Simulation summary

[r2SCAN meta-GGA] V6O13 (space group Fmmm): width of the hyperbolic range of photon energy = 0.45 eV, chroma C* = 18, lightness L* = 49, redness a* = 18, yellowness b* = -2, least plasma energy over polarisations = 0.03 eV
[r2SCAN meta-GGA] MnCuAl2 (space group I4/mmm): width of the hyperbolic range of photon energy = 0.00 eV, chroma C* = 3, lightness L* = 81.9, redness a* = -3, yellowness b* = 0.0, least plasma energy over polarisations = 2.71 eV
[r2SCAN meta-GGA] AlZr4N3 (space group P6_3/mmc): width of the hyperbolic range of photon energy = 0.00 eV, chroma C* = 9, lightness L* = 85, redness a* = -6, yellowness b* = 7, least plasma energy over polarisations = 2.53 eV
[r2SCAN meta-GGA] Nb7Mo5 (space group Cmmm): width of the hyperbolic range of photon energy = 0.00 eV, chroma C* = 0.0, lightness L* = 82, redness a* = 0.00, yellowness b* = 0.0, least plasma energy over polarisations = 6.59 eV
[r2SCAN meta-GGA] Nb5Si3B (space group P6_3/mcm): width of the hyperbolic range of photon energy = 0.00 eV, chroma C* = 5, lightness L* = 78, redness a* = 0.00, yellowness b* = 5, least plasma energy over polarisations = 3.36 eV
[r2SCAN meta-GGA] gamma-nickel: width of the hyperbolic range of photon energy = 0.00 eV, chroma C* = 3, lightness L* = 87, redness a* = -2, yellowness b* = -2, least plasma energy over polarisations = 7.80 eV
[r2SCAN meta-GGA] L11 NiCu: width of the hyperbolic range of photon energy = 0.00 eV, chroma C* = 4, lightness L* = 83.8, redness a* = 0.00, yellowness b* = 4, least plasma energy over polarisations = 5.39 eV
[r2SCAN meta-GGA] HoNiCu4 (space group Cmmm): width of the hyperbolic range of photon energy = 0.00 eV, chroma C* = 8, lightness L* = 85.7, redness a* = -2, yellowness b* = 8, least plasma energy over polarisations = 4.14 eV
[r2SCAN meta-GGA] W2Mn3Si (space group P63/mmc): width of the hyperbolic range of photon energy = 0.00 eV, chroma C* = 4, lightness L* = 80.3, redness a* = 1, yellowness b* = 4, least plasma energy over polarisations = 1.82 eV
[r2SCAN meta-GGA] V5C2 (space group C2/m): width of the hyperbolic range of photon energy = 0.00 eV, chroma C* = 1, lightness L* = 79, redness a* = 1, yellowness b* = 0.9, least plasma energy over polarisations = 2.08 eV
[r²SCAN+rVV10] Sc4AsTe3 (space group Cmmm): width of the hyperbolic range of photon energy = 0.00 eV, chroma C* = 2, lightness L* = 60, redness a* = -1, yellowness b* = 2, least plasma energy over polarisations = 2.60 eV
[r2SCAN meta-GGA] Ti4SiN2 (space group Cmcm): width of the hyperbolic range of photon energy = 0.00 eV, chroma C* = 8, lightness L* = 77, redness a* = 1, yellowness b* = 8, least plasma energy over polarisations = 2.06 eV